Calculations on K$_2$YbH$_2$F$_2$ (space group I4/mmm, #139) with r²SCAN+rVV10 yield a net magnetization of 0.00 Bohr magnetons per atom. Calculations on MoO3·H2O (space group Cmc21) with r²SCAN+D4 yield a polar well depth of 16.0 meV per atom and a polarization switching barrier of 16.0 meV per atom.